Simulation summary

crystal; space group; case; functional; distance between Ir and its nearest neighbor Se in the +3 charge state [Å]; magnitude of the Ir displacement from its lattice site for defect charge +3 [Å]; distance between Ir and its nearest neighbor Se in the +2 charge state [Å]; magnitude of the Ir displacement from its lattice site for defect charge +2 [Å]; distance between Ir and its nearest neighbor Se in the +1 charge state [Å]; magnitude of the Ir displacement from its lattice site for defect charge +1 [Å]
MgZn3Se4; P-43m; Ir on Mg's site, an ordered alloy; DD-RSH-CAM; 2.32; 0.04; 2.37; 0.12; 2.42; 0.01